{"formula": "3C-SiC", "xc": "DFT (r2SCAN)", "remark": "doubtful: it includes the strain energy of another functional's geometry", "energy relative to the P63mc (form 1) structure [meV/atom]": -0.01}